Simulation summary

MoSi2 (C11b), (114)[1-10] symmetric tilt GB, Ti on Mo site (replacing the most tightly squeezed molybdenum atom, one solute atom for every 0.81 nm²) was studied in r2SCAN meta-GGA (remark: not checked against measurements), where its ΔE_seg from a substitutional site in bulk MoSi2 (negative = attractive) equals -0.12 eV.